Computed values

Within r²SCAN, ScRh₃O₆ (space group R3, No. 146) (temperature: 300, grain: 2) is found to have a lattice contribution to the c-axis thermal conductivity at 300 K from Boltzmann transport theory at the r2SCAN level of 30.02 W/m-K.